Simulation summary

According to PBEsol on HSE06 geometries, vanadium (V, which isn't a vacancy) on Si's site next to interstitial F in 4H-SiC (P63mc) (4H polytype, charge +1, spin 1/2, on the quasi-cubic site of Si, about C1 symmetry, nucleus: V with 1 F at 1.85 Å, 4 C at 1.91 to 2.14 Å and 3 Si at 2.52 to 2.57 Å, part of the defect and with the most spin) (remark: transition-metal guests' couplings missed their lab check; the orbital term is left out, and may be large) has an isotropic ⁵¹V hyperfine coupling a of -89.2 MHz and an axial ⁵¹V hyperfine coupling b (A∥ = a + 2b) of -73.9 MHz.